First-principles data

Crystal	Case	Functional	Remark	O K-edge σ_abs at peak 1 of 4 [Mb]	σ_peak (O K-edge, 2nd of 4 peaks) [Mb]	O K-edge XANES intensity at the top of peak 3 of 4 (as a cross section) [Mb]	σ_abs at the 4th of 4 O K-edge maxima [Mb]
a-InGaZnO4 obtained at a quenching rate of 3 K ps⁻¹	O atom (neighbours Ga at 1.82 Å (which has 4 O), Ga at 1.86 Å (4 O), In at 2.23 Å (6 O)), non-defective cell, melt-quench realization 4, spectrum broadened by 1 eV, photon energies calibrated using the experimental ZnO peak	r2SCAN with a full core hole	not checked against measurements; a learned potential made the glass	0.86	0.90	0.90	0.36